Calculated properties

r²SCAN+D4 predicts that monoclinic ordered BiBr<sub>0.25</sub>Cl<sub>0.75</sub> (Cm, monoclinic) has a highest ²⁰⁹Bi NQR frequency of 286.5 MHz. r²SCAN+rVV10 gives Au2BiP2 (C2/m) a highest ²⁰⁹Bi NQR frequency of 59.9 MHz. r²SCAN+rVV10 gives rhombohedral Bi<sub>2</sub>K<sub>4</sub>Rb (R-3m, rhombohedral) a highest ²⁰⁹Bi NQR frequency of 175.91 MHz.